First-principles data

r²SCAN run on Zr₅C₃N₂ (space group No. 166), interstitial Cu atom finished: single-atom copper binding energy in the host = -5.25 eV, relaxation volume of one Cu interstitial = 14.3 Å^3, net cell magnetic moment change ΔM for one added Cu atom = 0.00 μ_B
r²SCAN run on Hf₃C₂N (space group No. 164), interstitial Cu atom finished: single-atom copper binding energy in the host = -6.00 eV, relaxation volume of one Cu interstitial = 15.3 Å^3, net cell magnetic moment change ΔM for one added Cu atom = 0.00 μ_B
r²SCAN run on Hf₆C₅ (space group No. 12), interstitial Cu atom finished: single-atom copper binding energy in the host = -2.13 eV, relaxation volume of one Cu interstitial = 10.6 Å^3, net cell magnetic moment change ΔM for one added Cu atom = 0.00 μ_B